TaNbV2O10 (Amm2) by DFT (PBEsol) -> cell volume per atom 15.5 Å³/atom
Al2MoVN4 (P3m1) by MACE-MPA-0 (machine-learned potential) (remark: without LO-TO splitting) -> ω_max(Γ) 658 cm^-1
Pt2P3N (P2_1) by HISS -> theoretical band gap Eg 1.20 eV
AgInTe2O8 (C2/m), (001) plane strained biaxially by -1.5% by HSE06 hybrid DFT -> cell volume per atom 17.1 Å³/atom
MgTaCo2 (P4/mmm), +1.6% biaxial strain in the (001) plane, other dimensions held by MS-B86bl -> density of states N(E) averaged over approximately EF ± 0.2 eV 0.540 states/eV per atom, average band velocity magnitude at EF 3.671 10⁵ m/s, spin polarization near the Fermi level 25.32 %, maximum local spin moment 0.999 Bohr magnetons
Ca2SbBr (R-3m) by DFT-LDA -> theoretical Eg (direct) 0.799 eV
Ni3ZnSi2 (P6/mmm) by r2SCAN meta-GGA -> cell volume per atom 12.9 Å³/atom
GaBiS3 (P2_1/m) by PBE0 -> cell volume per atom 24.4 Å³/atom
gamma′-tetracobalt nitride, uniaxial strain ∥ [111]: -1% by PET-OMat-S (machine-learned potential) -> cell volume per atom 10.3 Å³/atom
Fe3N2 (I4/mmm), uniaxial strain ∥ [100]: -0.75% by HSE06 hybrid DFT (remark: not the ground state) -> theoretical band gap Eg 0.00 eV
Ga2Se2Te (Immm) by r2SCAN+SOC -> formation energy from the elements -0.33 eV/atom
In6Sb3Te2Se (C2/m) by DFT (PBEsol) -> density of states N(E) averaged over approximately EF ± 0.4 eV 0.373 states/eV per atom